{"compound": "gaseous Si(OMe)⁺", "system": "singlet, cation of: methoxosilicon", "method": "ωB97X-D3(BJ)", "Hirshfeld charge on Si [e]": 0.85, "Hirshfeld charge of the OMe group [e]": 0.14}
{"compound": "gaseous Si(CF3)2⁻", "system": "doublet, anion of: bis(trifluoromethyl)silicon", "method": "ωB97X-D3(BJ)", "Hirshfeld charge on Si [e]": -0.26, "Hirshfeld charge on each trifluoromethyl ligand [e]": -0.37, "integrated spin density on the Si atom (Hirshfeld partitioning)": 0.80, "Hirshfeld spin population on each trifluoromethyl ligand": 0.10}
{"compound": "gaseous SiHMeCl", "system": "name: chlorohydrido(methyl)silicon", "method": "ωB97X-D3(BJ)", "Hirshfeld charge on Si [e]": 0.27, "net Hirshfeld charge on the single-atom hydrogen ligand of the central silicon [e]": -0.07, "q_Hirshfeld(CH₃) [e]": -0.06, "Hirshfeld charge on Cl [e]": -0.14, "integrated spin density on the Si atom (Hirshfeld partitioning)": 0.75, "Hirshfeld spin on the terminal H bound directly to the central Si": 0.06}
{"compound": "gaseous SiCl2(NH2)2⁺", "system": "doublet, cation of: diaminodichlorosilane", "method": "ωB97X-D3(BJ)", "Hirshfeld charge on Si [e]": 0.49, "Hirshfeld charge q(Cl) per atom [e]": 0.01, "Hirshfeld partial charge of each amido group [e]": 0.24, "integrated spin density on the Si atom (Hirshfeld partitioning)": 0.02, "Hirshfeld spin population per Cl atom": 0.00, "integrated Hirshfeld spin density on each amido ligand": 0.49}